Computed values

Task: estimate the DFT (r2SCAN) result for Al$_{2}$CuS$_{4}$ (Fd-3m, #227).
Answer: unscreened plasma energy of free electrons 2.60 eV, lowest plasmon 1.69 eV, width of clear window above plasmon 3.00 eV, sunlight absorbed by an opaque piece 64 %, daylight through a 10 nm film 92 % and mean interband ε2 from 800 to 2500 nm 6.0

Task: estimate the DFT (r2SCAN) result for Ca2Pt3InSi4 (P-4m2).
Answer: unscreened plasma energy of free electrons 5.22 eV, least unscreened plasma energy over polarisations 4.16 eV, lowest plasmon 16.45 eV, plasmonic quality −ε1/ε2 at 633 nm 0.46, sunlight absorbed by an opaque piece 41 % and daylight through a 10 nm film 42 %

Q: What does DFT (r2SCAN) give for Ge$_{4}$Pt$_{3}$RhY$_{2}$ (P-4m2, #115)?
A: The unscreened plasma energy of free electrons is 4.46 eV, the least unscreened plasma energy over polarisations is 4.22 eV, the lowest plasmon is 17.07 eV, the plasmonic quality −ε1/ε2 at 633 nm is 0.24, the sunlight absorbed by an opaque piece is 44 % and the daylight through a 10 nm film is 32 %.

Q: What does r2SCAN+rVV10 give for Sn6AsTe3Se2 (C2/m)?
A: The unscreened plasma energy of free electrons is 3.83 eV, the least unscreened plasma energy over polarisations is 3.62 eV, the lowest plasmon is 15.23 eV, the plasmonic quality −ε1/ε2 at 633 nm is 0.31, the sunlight absorbed by an opaque piece is 35 % and the daylight through a 10 nm film is 10 %.

Q: What does DFT (r2SCAN) give for Cu$_{5}$PtSc$_{6}$ (Cmmm, #65)?
A: The unscreened plasma energy of free electrons is 4.25 eV, the least unscreened plasma energy over polarisations is 3.92 eV, the lowest plasmon is 12.99 eV, the plasmonic quality −ε1/ε2 at 633 nm is 0.55, the sunlight absorbed by an opaque piece is 40 % and the daylight through a 10 nm film is 54 %.

Task: estimate the r2SCAN+rVV10 result for La4As3F (Cmmm).
Answer: unscreened plasma energy of free electrons 3.16 eV, least unscreened plasma energy over polarisations 3.05 eV, lowest plasmon 10.59 eV, sunlight absorbed by an opaque piece 63 %, daylight through a 10 nm film 55 % and width of hyperbolic range 0.00 eV

Task: estimate the DFT (r2SCAN) result for Cu$_{3}$La$_{2}$NiSi$_{4}$ (P-4m2, #115).
Answer: unscreened plasma energy of free electrons 4.87 eV, least unscreened plasma energy over polarisations 4.74 eV, lowest plasmon 15.10 eV, sunlight absorbed by an opaque piece 47 %, daylight through a 10 nm film 32 % and width of hyperbolic range 0.00 eV

Task: estimate the DFT (r2SCAN) result for AlGeHf$_{4}$ (P4/mcc, #124).
Answer: unscreened plasma energy of free electrons 3.43 eV, least unscreened plasma energy over polarisations 2.90 eV, lowest plasmon 16.90 eV, sunlight absorbed by an opaque piece 47 %, daylight through a 10 nm film 28 % and width of hyperbolic range 0.00 eV

Q: What does DFT (r2SCAN) give for GaLa$_{4}$Rh$_{3}$ (Pmm2, #25)?
A: The unscreened plasma energy of free electrons is 3.01 eV, the least unscreened plasma energy over polarisations is 2.28 eV, the lowest plasmon is 11.14 eV, the sunlight absorbed by an opaque piece is 42 %, the daylight through a 10 nm film is 22 % and the width of hyperbolic range is 0.00 eV.

Q: What does DFT (r2SCAN) give for LaAu2Ga3 (P6/mmm)?
A: The unscreened plasma energy of free electrons is 6.38 eV, the least unscreened plasma energy over polarisations is 6.31 eV, the lowest plasmon is 12.90 eV, the plasmonic quality −ε1/ε2 at 633 nm is 0.46, the sunlight absorbed by an opaque piece is 32 % and the daylight through a 10 nm film is 23 %.

Task: estimate the DFT (r2SCAN) result for Ca2RhAuN (P4/mmm).
Answer: unscreened plasma energy of free electrons 4.96 eV, least unscreened plasma energy over polarisations 2.84 eV, lowest plasmon 3.16 eV, width of clear window above plasmon 0.00 eV, plasmonic quality −ε1/ε2 at 633 nm 0.26 and sunlight absorbed by an opaque piece 40 %

Q: What does DFT (r2SCAN) give for LaSc2Pt2 (I4/mmm)?
A: The unscreened plasma energy of free electrons is 3.53 eV, the least unscreened plasma energy over polarisations is 3.21 eV, the lowest plasmon is 11.63 eV, the plasmonic quality −ε1/ε2 at 633 nm is 0.32, the sunlight absorbed by an opaque piece is 43 % and the daylight through a 10 nm film is 34 %.

Q: What does DFT (r2SCAN) give for HfTi2Ru (P4/mmm)?
A: The unscreened plasma energy of free electrons is 4.40 eV, the least unscreened plasma energy over polarisations is 3.67 eV, the lowest plasmon is 9.70 eV, the sunlight absorbed by an opaque piece is 41 %, the daylight through a 10 nm film is 18 % and the width of hyperbolic range is 0.00 eV.

Task: estimate the r2SCAN+rVV10 result for La3AuN (Cmcm).
Answer: unscreened plasma energy of free electrons 3.40 eV, least unscreened plasma energy over polarisations 2.66 eV, lowest plasmon 11.62 eV, plasmonic quality −ε1/ε2 at 633 nm 0.27, sunlight absorbed by an opaque piece 44 % and daylight through a 10 nm film 40 %

Task: estimate the DFT (r2SCAN) result for Ag$_{4}$Mg$_{2}$Sc$_{3}$ (P-3m1, #164).
Answer: unscreened plasma energy of free electrons 3.29 eV, lowest plasmon 11.29 eV, plasmonic quality −ε1/ε2 at 633 nm 0.46, sunlight absorbed by an opaque piece 37 %, daylight through a 10 nm film 38 % and width of hyperbolic range 0.00 eV

Task: estimate the DFT (r2SCAN) result for BiMgRu (P4/nmm, #129).
Answer: unscreened plasma energy of free electrons 3.44 eV, least unscreened plasma energy over polarisations 2.56 eV, lowest plasmon 0.77 eV, width of clear window above plasmon 0.00 eV, sunlight absorbed by an opaque piece 58 % and daylight through a 10 nm film 37 %